Crystal	Case	Functional	Remark	Result
nitrided SiO2/4H-SiC (polar faces)	Si atom (bonded to 4 O at 1.58 to 1.80 Å; 3.0 Å from the defect's centre; 3.8 Å into the amorphous SiO2 from the interface at the Si face (0001) of 4H-SiC) at an O vacancy (charge +2; 5.4 Å into the amorphous SiO2 from the interface at the Si face (0001) of 4H-SiC) in a stack	PBEsol ΔSCF on HSE06 geometries	atoms' shifts narrowly missed their lab check; one small model of the interface; atoms move off their sites; a final state kept from drawing electrons into an empty level; the frozen core made Si's shifts 12% too large in test molecules; includes this model's interface dipole	Si 2p core-level shift relative to the mean binding energy inside defect-free 4H-SiC 4.34 eV; initial-state part of ΔE_B(Si 2p) w.r.t. the mean E_B of interior sites in 4H-SiC with the defect absent 3.03 eV; core-hole relaxation contribution to the Si 2p chemical shift vs. the defect-free 4H-SiC interior average 1.31 eV
SiO2 on Si(110)	Si atom (bonded to 3 O at 1.62 to 1.64 Å and 1 Si at 2.43 Å; 1.8 Å from the defect's centre; 0.6 Å into the Si from the interface) at a Si vacancy (charge +1; spin moment 1 μB; 1.0 Å into the Si from the interface) in a stack	HSE06 ΔSCF	atoms' shifts narrowly missed their lab check; one small model of the interface; the mean of any spin-split line; atoms move off their sites; the frozen core made Si's shifts 12% too large in test molecules	Si 2p binding energy minus its mean over interior atoms of the silicon without the defect 3.16 eV
diamond cubic elemental silicon	substitutional Zn neighboring substitutional B, charge -1, atom: Si with 1 Zn at 2.33 Å and 3 Si at 2.33 to 2.36 Å, 2.3 Å from the defect	HSE06 ΔSCF on r2SCAN geometries	such values missed their lab check; one k-point can split like atoms by about 0.3 eV; the frozen core may make Si's shifts 10 to 20% too large	Si 2p core-level shift (CLS) referenced to the ideal bulk crystal -0.98 eV